First-principles data

## clean monoclinic HfO2(001) slab, surface Hf atom (bonded to 5 O, and to 2 F of the adsorbate; 0.9 Å below the adsorbate-free surface's top heavy atom) beside intact adsorbed MoF6, coverage 0.95 per nm²
r2SCAN ΔSCF on r2SCAN+rVV10 geometries results
remark: its lab check passed, but had no case like this; the surface is metastable, as it has a lower form; partly dissociated, with a bond stretched by over 18%; at best metastable, as a reacted form is lower; a bond of the surface opens; less sure for a transition metal in a compound
ΔBE(Hf 4f7/2) vs. the substrate peak: 0.52 eV
initial-state Hf 4f7/2 chemical shift referenced to the substrate signal: 0.33 eV
Hf 4f7/2 final-state shift vs. the substrate line: 0.19 eV